HSE predicts that a film, in (110) orientation, of Sr4Mg3Zn2 (around 8 Å in thickness, indices relative to the ordered structure's axes, outermost Zn exchanged for Ga) has a workfunction of 2.75 eV.

r²SCAN gives the (10-10) surface of Sc3Pd2Al3Si (P-62m) (12.2 Å film) a workfunction of 3.52 eV.

HSE gives hexagonal Sc3RuCo2Sn3(10-10) surface (P-62m, no. 189) (12.8 Å thick layer) (remark: doubtful) a workfunction of 4.12 eV.

HSE gives the (0001) surface of MnFe2Ni2 (R-3m) (8.0 Å film) (remark: doubtful) a workfunction of 4.14 eV.

GGA-PBEsol gives tetragonal Y2Pt2In(100) surface (P4/mbm, no. 127) (7.7 Å thick layer) a workfunction of 3.33 eV.

GGA-PBEsol gives orthorhombic Fe3Ni4(010) surface (Immm, no. 71) (8.8 Å thick layer) a workfunction of 4.75 eV.

TM gives the (110) surface of MgScZr2 (Pmm2) (5.1 Å film) a workfunction of 3.71 eV.

HSE predicts that hexagonal Y3PdIn2Al3(10-10) surface (P-62m, no. 189) (18.5 Å thick layer) has a workfunction of 3.57 eV.

BEEF-vdW gives the (11-20) surface of Rh3Cu (R-3m) (5.3 Å film) a workfunction of 4.91 eV.

optB88-vdW predicts that tetragonal MgNb2Ir3(110) surface (P4/mmm, no. 123) (8.2 Å thick layer) has a workfunction of 4.76 eV.

HSEsol gives monoclinic Pt5In(010) surface (C2/m, no. 12) (8.5 Å thick layer) a workfunction of 5.36 eV.

GGA-PBEsol predicts that a film, in (100) orientation, of CoCu2Al4 (around 12 Å in thickness, indices relative to the ordered structure's axes, outermost Al exchanged for Sn) has a workfunction of 4.16 eV.

r²SCAN predicts that the (110) surface of PdZn5 (Amm2) (4.6 Å film) has a workfunction of 4.45 eV.

rVV10 predicts that a nanosheet of 1T-tantalum(IV) telluride (P-3m1, no. 164) (2 monolayers) has a workfunction of 4.57 eV.

r²SCAN predicts that a film, in (110) orientation, of TiRuIrAl (roughly 11 Å in thickness, outermost Al sites occupied by Ga) has a workfunction of 4.53 eV.

GGA-PBEsol predicts that hexagonal Mg3YCu3(0001) surface (P6_3/m, no. 176) (4.4 Å thick layer) has a workfunction of 4.01 eV.

GGA-PBEsol predicts that monoclinic AgIn(100) surface (P2_1/m, no. 11) (6.5 Å thick layer) has a workfunction of 4.06 eV.

GGA-PBEsol gives a film, in (100) orientation, of Fe4Pt2Pd2Ni (around 11 Å in thickness, indices relative to the ordered structure's axes, outermost Pd exchanged for Mn) a workfunction of 4.22 eV.

GGA-PBEsol predicts that hexagonal ZrCrAlC(11-20) surface (P-6m2, no. 187) (4.6 Å thick layer) has a workfunction of 3.40 eV.

HSE gives orthorhombic Y2PdAuAl4(010) surface (Amm2, no. 38) (8.7 Å thick layer) a workfunction of 4.05 eV.

DFT-LDA gives tetragonal Al2BP2As(100) surface (I-4m2, no. 119) (9.1 Å thick layer) a workfunction of 5.14 eV.

r²SCAN+rVV10 gives a film, in (10-10) orientation, of MgYTl (roughly 13 Å in thickness, outermost Tl sites occupied by Au) a workfunction of 3.15 eV.

HSE03 predicts that the (11-20) surface of Sc4RhAu2Ag (R-3m) (7.1 Å film) has a workfunction of 3.58 eV.

vdW-DF-C09 predicts that tetragonal FeRh2Pt(100) surface (I-4m2, no. 119) (3.8 Å thick layer) has a workfunction of 4.96 eV.

GGA-PBEsol gives rhombohedral Cs5CuBi2(10-10) surface (R-3m, no. 166) (5.6 Å thick layer) a workfunction of 1.73 eV.

GGA-PBEsol predicts that a (100) film of Y3Sc7 (about 8 Å thick ({110} on the underlying cubic axes), with Ti for the outermost Sc) has a workfunction of 3.15 eV.

r²SCAN+D3(BJ) predicts that rhombohedral Sc4AgCu2Ga(10-10) surface (R-3m, no. 166) (5.4 Å thick layer) has a workfunction of 3.51 eV.

r²SCAN predicts that the (10-10) surface of SrPt2CuSi2 (P-3m1) (14.4 Å film) has a workfunction of 4.37 eV.

r²SCAN+rVV10 gives tetragonal TiNi4P2(001) surface (P4_2/mnm, no. 136) (8.8 Å thick layer) a workfunction of 4.78 eV.

vdW-DF-C09 gives a film, in (100) orientation, of TaRuRhGe (roughly 8 Å in thickness, outermost Rh sites occupied by Co) a workfunction of 4.40 eV.

BLYP predicts that the (10-10) surface of ZrPo (P63/mmc) (9.8 Å film) has a workfunction of 3.23 eV.

r²SCAN+D3(BJ)-ATM predicts that selenium-site antimony in a sheet of bismuth selenide bromide (1-in-12 replacement) (remark: doubtful) has a workfunction of 6.01 eV.